Task: estimate the r²SCAN+rVV10 shifted to the HSE06 gap result for rhombohedral ScRbPo₂ in R3̄m, no. 166.
Answer: refractive index at long wavelengths 2.81, electronic permittivity 7.88, refractive index at 589 nm 3.61, birefringence at long wavelengths 0.298, birefringence at 589 nm 0.914 and onset of direct absorption at 1 per μm 1.90 eV

Task: estimate the r²SCAN+rVV10 shifted to the HSE06 gap result for rhombohedral AgSr₂N in R3̄m, no. 166.
Answer: refractive index at long wavelengths 3.71, electronic permittivity 13.8, refractive index at 589 nm 3.17, birefringence at long wavelengths 0.775, birefringence at 589 nm 2.615 and onset of direct absorption at 1 per μm 0.94 eV

Q: What does r²SCAN+rVV10 shifted to the HSE06 gap give for monoclinic CrLiP₂S₆ in C2/c, no. 15?
A: The refractive index at long wavelengths is 2.41, the electronic permittivity is 5.83, the refractive index at 589 nm is 2.56, the birefringence at long wavelengths is 0.216, the birefringence at 589 nm is 0.272 and the Abbe number is 12.

Q: What does r²SCAN+rVV10 shifted to the HSE06 gap give for trigonal PuNp₂Rb₃Te₆ in P3̄1m, no. 162?
A: The refractive index at long wavelengths is 2.37, the electronic permittivity is 5.63, the refractive index at 589 nm is 2.68, the birefringence at long wavelengths is 0.224, the birefringence at 589 nm is 0.493 and the onset of direct absorption at 1 per μm is 2.20 eV.

Q: What does r²SCAN+U shifted to the HSE06 gap give for Mo2O2(PO4)(P2O7) in P21/c?
A: The refractive index at long wavelengths is 1.85, the electronic permittivity is 3.41, the refractive index at 589 nm is 2.00, the birefringence at long wavelengths is 0.084, the birefringence at 589 nm is 0.124 and the onset of direct absorption at 1 per μm is 1.07 eV.

Task: estimate the r²SCAN+U shifted to the HSE06 gap result for monoclinic Sr₂FeB₂O₆ in C2/m, no. 12.
Answer: refractive index at long wavelengths 1.78, electronic permittivity 3.18, refractive index at 589 nm 1.81, birefringence at long wavelengths 0.063, birefringence at 589 nm 0.068 and Abbe number 51

Q: What does r²SCAN+rVV10 shifted to the HSE06 gap give for triclinic C₁₈H₁₄Br₄N₂O₆ in P1̄, no. 2?
A: The refractive index at long wavelengths is 1.85, the electronic permittivity is 3.43, the refractive index at 589 nm is 1.91, the birefringence at long wavelengths is 0.385, the birefringence at 589 nm is 0.445 and the Abbe number is 18.

Task: estimate the r²SCAN+U shifted to the HSE06 gap result for tetragonal CrGeWO₆ in P4₂nm, no. 102.
Answer: refractive index at long wavelengths 2.38, electronic permittivity 5.68, refractive index at 589 nm 2.61, birefringence at long wavelengths 0.142, birefringence at 589 nm 0.092 and onset of direct absorption at 1 per μm 2.27 eV

Task: estimate the r²SCAN+U shifted to the HSE06 gap result for MnSb4O12 in P1.
Answer: refractive index at long wavelengths 2.09, electronic permittivity 4.38, refractive index at 589 nm 2.17, birefringence at long wavelengths 0.036, birefringence at 589 nm 0.042 and Abbe number 17

Q: What does r²SCAN+U shifted to the HSE06 gap give for triclinic Ti₅Cr₅La₈Ca₂O₃₀ in P1̄, no. 2?
A: The refractive index at long wavelengths is 2.38, the electronic permittivity is 5.68, the refractive index at 589 nm is 1.86, the birefringence at long wavelengths is 0.037, the birefringence at 589 nm is 0.223 and the onset of direct absorption at 1 per μm is 1.45 eV.

Task: estimate the r²SCAN+U shifted to the HSE06 gap result for monoclinic CrCa₂F₆ in P2₁/c, no. 14.
Answer: refractive index at long wavelengths 1.41, electronic permittivity 2.00, refractive index at 589 nm 1.42, birefringence at long wavelengths 0.017, birefringence at 589 nm 0.017 and Abbe number 78

Q: What does r²SCAN+rVV10 shifted to the HSE06 gap give for orthorhombic C₁₄H₁₅NO₂ in Aea2, no. 41?
A: The refractive index at long wavelengths is 1.79, the electronic permittivity is 3.21, the refractive index at 589 nm is 1.86, the birefringence at long wavelengths is 0.371, the birefringence at 589 nm is 0.441 and the Abbe number is 15.

Q: What does r²SCAN shifted to the HSE06 gap give for monoclinic Ca₂GeAs₂ in P2₁/c, no. 14?
A: The refractive index at long wavelengths is 3.50, the electronic permittivity is 12.3, the refractive index at 589 nm is 3.61, the birefringence at long wavelengths is 0.266, the birefringence at 589 nm is 1.430 and the onset of direct absorption at 1 per μm is 1.19 eV.

Task: estimate the r²SCAN shifted to the HSE06 gap result for tetragonal Pu₂BaRb₂O₇ in I4/mmm, no. 139.
Answer: refractive index at long wavelengths 2.03, electronic permittivity 4.10, refractive index at 589 nm 2.10, birefringence at long wavelengths 0.067, birefringence at 589 nm 0.074 and onset of direct absorption at 1 per μm 2.93 eV

Q: What does r²SCAN+U+rVV10 shifted to the HSE06 gap give for CrNbI6 in Cm?
A: The refractive index at long wavelengths is 2.83, the electronic permittivity is 8.01, the refractive index at 589 nm is 2.86, the birefringence at long wavelengths is 0.844, the birefringence at 589 nm is 0.664 and the onset of direct absorption at 1 per μm is 0.84 eV.

Task: estimate the r²SCAN shifted to the HSE06 gap + SOC result for monoclinic ZnTl₂I₄ in P2₁, no. 4.
Answer: refractive index at long wavelengths 2.27, electronic permittivity 5.15, refractive index at 589 nm 2.43, birefringence at long wavelengths 0.068, birefringence at 589 nm 0.086 and Abbe number 9.7

Q: What does r²SCAN+rVV10 shifted to the HSE06 gap give for triclinic C₉H₁₀Br₃NO in P1̄, no. 2?
A: The refractive index at long wavelengths is 1.78, the electronic permittivity is 3.16, the refractive index at 589 nm is 1.81, the birefringence at long wavelengths is 0.182, the birefringence at 589 nm is 0.199 and the Abbe number is 39.

Task: estimate the r²SCAN shifted to the HSE06 gap result for orthorhombic CsBrF₄ in Immm, no. 71.
Answer: refractive index at long wavelengths 1.64, electronic permittivity 2.71, refractive index at 589 nm 1.67, birefringence at long wavelengths 0.319, birefringence at 589 nm 0.345 and Abbe number 37

Q: What does r²SCAN+rVV10 shifted to the HSE06 gap give for hexagonal AgNaBrCl in P6̄m2, no. 187?
A: The refractive index at long wavelengths is 1.77, the electronic permittivity is 3.13, the refractive index at 589 nm is 1.82, the birefringence at long wavelengths is 0.024, the birefringence at 589 nm is 0.035 and the Abbe number is 21.

Q: What does r²SCAN+U shifted to the HSE06 gap give for monoclinic CoCuBaF₆ in C2, no. 5?
A: The refractive index at long wavelengths is 1.49, the electronic permittivity is 2.22, the refractive index at 589 nm is 1.50, the birefringence at long wavelengths is 0.035, the birefringence at 589 nm is 0.040 and the Abbe number is 48.

Task: estimate the r²SCAN+rVV10 shifted to the HSE06 gap result for monoclinic Li₂Cs₂GeCl₆ in C2/m, no. 12.
Answer: refractive index at long wavelengths 1.77, electronic permittivity 3.12, refractive index at 589 nm 1.81, birefringence at long wavelengths 0.031, birefringence at 589 nm 0.036 and Abbe number 26

Task: estimate the r²SCAN+rVV10 shifted to the HSE06 gap result for monoclinic AlTeS₃ in P2₁/c, no. 14.
Answer: refractive index at long wavelengths 3.99, electronic permittivity 15.9, refractive index at 589 nm 2.32, birefringence at long wavelengths 2.930, birefringence at 589 nm 1.618 and onset of direct absorption at 1 per μm 0.78 eV

Q: What does r²SCAN+rVV10 shifted to the HSE06 gap give for BaLa2Ge2S8 in Cc?
A: The refractive index at long wavelengths is 2.32, the electronic permittivity is 5.38, the refractive index at 589 nm is 2.42, the birefringence at long wavelengths is 0.044, the birefringence at 589 nm is 0.047 and the Abbe number is 17.

Q: What does r²SCAN shifted to the HSE06 gap + SOC give for monoclinic Ga₂MgI₈ in C2/m, no. 12?
A: The refractive index at long wavelengths is 2.08, the electronic permittivity is 4.34, the refractive index at 589 nm is 2.18, the birefringence at long wavelengths is 0.100, the birefringence at 589 nm is 0.124 and the onset of direct absorption at 1 per μm is 2.72 eV.

Q: What does r²SCAN+rVV10 shifted to the HSE06 gap give for monoclinic BiSr₆Sb₂P in P2₁/c, no. 14?
A: The refractive index at long wavelengths is 2.84, the electronic permittivity is 8.05, the refractive index at 589 nm is 3.61, the birefringence at long wavelengths is 0.072, the birefringence at 589 nm is 0.363 and the onset of direct absorption at 1 per μm is 1.40 eV.

Q: What does r²SCAN shifted to the HSE06 gap give for Rb4CuGe2O7 in P-1?
A: The refractive index at long wavelengths is 1.60, the electronic permittivity is 2.56, the refractive index at 589 nm is 1.62, the birefringence at long wavelengths is 0.074, the birefringence at 589 nm is 0.084 and the Abbe number is 45.

Task: estimate the r²SCAN shifted to the HSE06 gap result for monoclinic Pd₄Sr₄O₁₁ in Pm, no. 6.
Answer: refractive index at long wavelengths 3.72, electronic permittivity 13.8, refractive index at 589 nm 4.36, birefringence at long wavelengths 0.267, birefringence at 589 nm 0.406 and onset of direct absorption at 1 per μm 1.18 eV

Task: estimate the r²SCAN shifted to the HSE06 gap result for hexagonal ordered K₀.₂₅Na₀.₇₅AlSiO₄ in P6₃, no. 173.
Answer: refractive index at long wavelengths 1.53, electronic permittivity 2.34, refractive index at 589 nm 1.54, birefringence at long wavelengths 0.002, birefringence at 589 nm 0.002 and Abbe number 76
In experiments on K0.25Na0.75AlSiO4 (P63), the refractive index is 1.534 (nepheline, at 589 nm, least principal value) and the size of the birefringence is 0.004 (nepheline, at 589 nm).

Q: What does r²SCAN shifted to the HSE06 gap give for trigonal AgFrGeF₆ in P312, no. 149?
A: The refractive index at long wavelengths is 1.43, the electronic permittivity is 2.06, the refractive index at 589 nm is 1.44, the birefringence at long wavelengths is 0.004, the birefringence at 589 nm is 0.005 and the Abbe number is 80.

Task: estimate the r²SCAN shifted to the HSE06 gap result for orthorhombic RbOH·H₂O in Cmc2₁, no. 36.
Answer: refractive index at long wavelengths 1.51, electronic permittivity 2.29, refractive index at 589 nm 1.52, birefringence at long wavelengths 0.035, birefringence at 589 nm 0.037 and Abbe number 71

Task: estimate the r²SCAN shifted to the HSE06 gap result for Bi3ScO6 in R-3.
Answer: refractive index at long wavelengths 2.31, electronic permittivity 5.32, refractive index at 589 nm 2.41, birefringence at long wavelengths 0.075, birefringence at 589 nm 0.105 and Abbe number 17

Task: estimate the r²SCAN+rVV10 shifted to the HSE06 gap result for monoclinic Rb₂Te₅ in C2/m, no. 12.
Answer: refractive index at long wavelengths 3.42, electronic permittivity 11.7, refractive index at 589 nm 4.04, birefringence at long wavelengths 0.856, birefringence at 589 nm 2.758 and onset of direct absorption at 1 per μm 1.23 eV